First-principles data

Calculations on Ba2TaO5 (space group P1) with r2SCAN (remark: the magnetic order is undecided) yield a net magnetic moment of 0.03 μB per atom.
Calculations on MnFeIn2O6 (space group P21/c) with r2SCAN yield a net magnetic moment of 0.00 μB per atom.
Calculations on Ca4Ga5As (space group Amm2) with r2SCAN yield a net magnetic moment of 0.00 μB per atom.
Calculations on ε-titanium monoxide with r2SCAN yield a net magnetic moment of 0.00 μB per atom.